DFT results

PBEsol predicts that Au substituting for Cu in Zr4CuAs in P4/mcc (1 in 4) has a substitution energy E_sub of -0.96 eV.
LDA gives Al2B2P3Sb(11-20) surface in R3m (5.5 Å film) (remark: doubtful: it includes the strain energy of another functional's geometry) a γ_surf of 1.15 J m-2.
HSE06 predicts that Pd4Zn2GaSn in P4/mmm has a DOS within ~0.4 eV of E_F of 0.296 states/eV per atom.
r2SCAN gives Zr4Zn2S in C2/m a cell length a of 10.92 Å, a b lattice parameter of 3.766 Å, a unit-cell edge length c of 7.943 Å, a volumetric mass density of 6.449 g/cm^3, a mean distance to the closest neighbouring atom of 2.507 Å and a β (conventional cell) of 123.7 deg.